DFT results

Compound, Symmetry, Case, Theory, Result
samarium nickel phosphide (SmNi₂P₂), Fmmm, "+3% biaxial strain in (001), no Poisson relaxation", HSE03, electronic DOS in a window of about ±0.4 eV centered on the Fermi energy 0.476 states/eV per atom; maximum atom-resolved spin moment 5.295 Bohr magnetons
tungsten indium gallium oxide (W₂InGaO₈), Imm2, -, HSE12, electronic DOS in a window of about ±0.4 eV centered on the Fermi energy 0.207 states/eV per atom
intermetallic ZrSc₂Al₉, P3̄m1, -, r2SCAN, electronic DOS in a window of about ±0.4 eV centered on the Fermi energy 0.315 states/eV per atom; modulus of rigidity (Hill average) 77.30 GPa; E_VRH 184.5 GPa; Γ-point frequency of the computational cell's topmost phonon branch 346.3 cm-1; Poisson's ratio νH in the Hill approximation 0.194; vL (polycrystal) 7.682 km/s
V₃C₂N, C2/m, -, SOGGA11, electronic DOS in a window of about ±0.4 eV centered on the Fermi energy 0.691 states/eV per atom
molybdenum tin platinum selenide (MoSnPt₂Se₈), P2/m, -, rMS-RPBEl, electronic DOS in a window of about ±0.4 eV centered on the Fermi energy 0.344 states/eV per atom
Nb₈Te₃Se, I4mm, -, rVV10, electronic DOS in a window of about ±0.4 eV centered on the Fermi energy 0.676 states/eV per atom; modulus of rigidity (Hill average) 31.16 GPa; E_VRH 80.78 GPa; Γ-point frequency of the computational cell's topmost phonon branch 241.7 cm-1; excess enthalpy over a mechanical mixture of P4/nmm Nb₂Se and P4/nmm Nb₂Te 0.781 meV atom⁻¹; Poisson's ratio νH in the Hill approximation 0.296
intermetallic Mo₅Al, P2/m, -, PBEsol, electronic DOS in a window of about ±0.4 eV centered on the Fermi energy 0.846 states/eV per atom
cobalt nickel magnesium carbide (CoNi₂MgC), P4/mmm, -, rVV10, electronic DOS in a window of about ±0.4 eV centered on the Fermi energy 0.691 states/eV per atom
Ti4SnGeAs2Te4, I-42m, -, r²SCAN+D3(BJ), electronic DOS in a window of about ±0.4 eV centered on the Fermi energy 0.492 states/eV per atom; Γ-point frequency of the computational cell's topmost phonon branch 272.9 cm-1
Zr2VMn, R-3m, on the lattice of Zr2VW, optB86b-vdW, electronic DOS in a window of about ±0.4 eV centered on the Fermi energy 1.298 states/eV per atom; maximum atom-resolved spin moment 1.951 Bohr magnetons
intermetallic W₂CoRu₅, I4/mmm, -, PBEsol, electronic DOS in a window of about ±0.4 eV centered on the Fermi energy 0.869 states/eV per atom; modulus of rigidity (Hill average) 169.5 GPa; E_VRH 434.7 GPa; elastic constant C11 605.9 GPa; elastic constant C12 120.0 GPa; elastic constant C13 269.3 GPa
lanthanum zirconium germanide (LaZrGe), Fmmm, -, r²SCAN+SOC, electronic DOS in a window of about ±0.4 eV centered on the Fermi energy 1.197 states/eV per atom